Computed values

According to DFT (PBEsol), Y₂Ga₃N₅ (yttrium gallium nitride) in I4/mmm, no. 139 has a lowest optical phonon frequency at Γ (imaginary shown as negative) of -291.7 cm^-1.
According to r²SCAN+D4, Mg₂S₂Sb in P6₃/mmc, no. 194 has a V/N of 24 A^3/atom.
According to rVV10, GeS₂Sb₂Te₂ in R3m, no. 160 has a calculated band gap of 0.4 eV.
According to DFT (LDA), a two-dimensional crystal of TiTe₂ (titanium telluride) has a lowest optical phonon frequency at Γ (imaginary shown as negative) of 96.81 cm^-1.